Within HSE06-D3(BJ) on r2SCAN+rVV10 geometries, a parallel bilayer of H-MoTe2 sliding from AbA BcB to AbA CaC stacking (at +4% biaxial strain, sites lettered from the bottom, anions in capitals) (remark: not checked against measurements) is found to have a change in electrostatic potential difference across the slab (vacuum above minus vacuum below) of 140.6 mV and a switchable out-of-plane polarization P_2D (half the absolute change in dipole per area) of 0.622 pC/m.

a parallel bilayer of WS2 sliding from AbA BcB to AbA CaC stacking (at +1% biaxial strain, sites lettered from the bottom, anions in capitals) was studied in HSE06-D3(BJ) on r2SCAN+rVV10 geometries (remark: not checked against measurements), where its change in electrostatic potential difference across the slab (vacuum above minus vacuum below) equals 101.2 mV and its switchable out-of-plane polarization P_2D (half the absolute change in dipole per area) equals 0.448 pC/m.

single-layer GaS topped by a parallel SnS2 monolayer that slides to take the stacking sequence from AbbA BcA to AbbA CaB (sites labeled bottom to top, uppercase for anions and lowercase for cations, strained to the same lattice parameter) was studied in HSE06-D3(BJ) on r2SCAN+rVV10 geometries (remark: not checked against measurements), where its change in electrostatic potential difference across the slab (vacuum above minus vacuum below) equals 22.5 mV and its switchable out-of-plane polarization P_2D (half the absolute change in dipole per area) equals 0.100 pC/m.

Within r2SCAN+rVV10, an antiparallel bilayer of ZrSe2 sliding from AbC AcB to AbC BaC stacking (sites lettered from the bottom, anions in capitals) (remark: not checked against measurements) is found to have a change in electrostatic potential difference across the slab (vacuum above minus vacuum below) of -128.4 mV, a switchable out-of-plane polarization P_2D (half the absolute change in dipole per area) of 0.569 pC/m, a layer-layer binding energy of 16.51 meV/Å^2, a sliding energy barrier of 13.07 meV per unit cell, an areal sliding energy barrier of 1.050 meV/Å^2 and a maximum shear stress along the interlayer sliding path of 241 MPa.

an antiparallel bilayer of HfS2 on H-MoTe2 sliding from AbA BaC to AbA CbA stacking (sites labeled bottom to top, uppercase for anions and lowercase for cations, strained to the same lattice parameter) was studied in LDA (remark: not checked against measurements; rough, as the gap is nearly or fully closed), where its change in electrostatic potential difference across the slab (vacuum above minus vacuum below) equals -50.5 mV, its switchable out-of-plane polarization P_2D (half the absolute change in dipole per area) equals 0.223 pC/m, its sliding barrier (out of AbA CbA stacking) equals 30.55 meV per unit cell, its sliding barrier per area (out of AbA CbA stacking) equals 2.862 meV/Å², its energy barrier for sliding out of AbA BaC stacking equals 8.00 meV per unit cell and its peak interlayer shear stress (out of AbA CbA stacking) equals 627 MPa.

Within HSE06-D3(BJ) on r2SCAN+rVV10 geometries, a parallel PtS2-on-HfS2 heterobilayer sliding from the AbC AbC to the AbC BcA configuration (sites labeled bottom to top, uppercase for anions and lowercase for cations, strained to the same lattice parameter) (remark: not checked against measurements) is found to have a change in electrostatic potential difference across the slab (vacuum above minus vacuum below) of 72.6 mV and a switchable out-of-plane polarization P_2D (half the absolute change in dipole per area) of 0.321 pC/m.

Within HSE06-D3(BJ) on r2SCAN+rVV10 geometries, a bilayer of WSSe (S-W-Se from the bottom) sliding from AbA BaB to AbA CbC stacking (sites lettered from the bottom, anions in capitals) (remark: not checked against measurements) is found to have a change in electrostatic potential difference across the slab (vacuum above minus vacuum below) of -11.0 mV and a switchable out-of-plane polarization P_2D (half the absolute change in dipole per area) of 0.049 pC/m.

a bilayer of α-In2Se3-type Ga2Se3 (fourfold side down) on α-In2Se3-type Ga2Se3 (fourfold side up) sliding from AcBbA BcCaB to AcBbA CaAbC stacking (registry given bottom first, anions in caps) was studied in HSE06-D3(BJ) on r2SCAN+rVV10 geometries (remark: not checked against measurements), where its change in electrostatic potential difference across the slab (vacuum above minus vacuum below) equals 27.8 mV and its switchable out-of-plane polarization P_2D (half the absolute change in dipole per area) equals 0.123 pC/m.

a bilayer of α-In2Se3 (fourfold side down) sliding from AbBcA BaAcB to AbBcA CbBaC stacking (sites lettered from the bottom, anions in capitals) was studied in HSE06-D3(BJ) on r2SCAN+rVV10 geometries (remark: not checked against measurements; a layer's own planes slip at some shifts, so it may keep its form only by symmetry), where its change in electrostatic potential difference across the slab (vacuum above minus vacuum below) equals -9.1 mV and its switchable out-of-plane polarization P_2D (half the absolute change in dipole per area) equals 0.040 pC/m.

a parallel SnS2-on-ZrS2 heterobilayer sliding from the AbC AbC to the AbC BcA configuration (sites labeled bottom to top, uppercase for anions and lowercase for cations, strained to the same lattice parameter) was studied in HSE06-D3(BJ) on r2SCAN+rVV10 geometries (remark: not checked against measurements), where its change in electrostatic potential difference across the slab (vacuum above minus vacuum below) equals -21.1 mV and its switchable out-of-plane polarization P_2D (half the absolute change in dipole per area) equals 0.093 pC/m.

Within HSE06-D3(BJ) on r2SCAN+rVV10 geometries, a bilayer of WSSe (S-W-Se from the bottom) on MoSSe (Se-Mo-S from the bottom) sliding from AbA BaB to AbA CbC stacking (sites labeled bottom to top, uppercase for anions and lowercase for cations, strained to the same lattice parameter) (remark: not checked against measurements) is found to have a change in electrostatic potential difference across the slab (vacuum above minus vacuum below) of 1.2 mV and a switchable out-of-plane polarization P_2D (half the absolute change in dipole per area) of 0.005 pC/m.

Within HSE06-D3(BJ) on r2SCAN+rVV10 geometries, an antiparallel bilayer of CdBr2 on InSe sliding from AbbA BaC to AbbA CbA stacking (sites lettered from the bottom, anions in capitals, strained to a common lattice) (remark: not checked against measurements) is found to have a change in electrostatic potential difference across the slab (vacuum above minus vacuum below) of 12.0 mV and a switchable out-of-plane polarization P_2D (half the absolute change in dipole per area) of 0.053 pC/m.

antiparallel bilayer SnS2 sliding from AbC AcB to AbC BaC stacking (under -2% biaxial strain, stacking listed bottom to top, anions in uppercase) was studied in HSE06-D3(BJ) on r2SCAN+rVV10 geometries (remark: not checked against measurements), where its change in electrostatic potential difference across the slab (vacuum above minus vacuum below) equals -2.9 mV and its switchable out-of-plane polarization P_2D (half the absolute change in dipole per area) equals 0.013 pC/m.

a parallel bilayer of boron phosphide on MoS2 sliding from AbA Bc to AbA Ca stacking (sites labeled bottom to top, uppercase for anions and lowercase for cations, strained to the same lattice parameter) was studied in HSE06-D3(BJ) on r2SCAN+rVV10 geometries (remark: not checked against measurements; only one of the two stackings is stable, so it can't switch), where its change in electrostatic potential difference across the slab (vacuum above minus vacuum below) equals -35.4 mV and its switchable out-of-plane polarization P_2D (half the absolute change in dipole per area) equals 0.157 pC/m.

Within HSE06-D3(BJ) on r2SCAN+rVV10 geometries, a bilayer of GaSe-type Ga2SSe (Se-Ga-Ga-S from the bottom) on H-MoTe2 sliding from AbA BaaB to AbA CbbC stacking (sites labeled bottom to top, uppercase for anions and lowercase for cations, strained to the same lattice parameter) (remark: not checked against measurements) is found to have a change in electrostatic potential difference across the slab (vacuum above minus vacuum below) of 12.8 mV and a switchable out-of-plane polarization P_2D (half the absolute change in dipole per area) of 0.057 pC/m.

antiparallel bilayer PtS2 sliding from AbC AcB to AbC BaC stacking (under a normal load of 2 GPa, stacking sequence read from the bottom, uppercase = anion) was studied in HSE06-D3(BJ) on r2SCAN+rVV10 geometries (remark: not checked against measurements), where its change in electrostatic potential difference across the slab (vacuum above minus vacuum below) equals -268.8 mV and its switchable out-of-plane polarization P_2D (half the absolute change in dipole per area) equals 1.190 pC/m.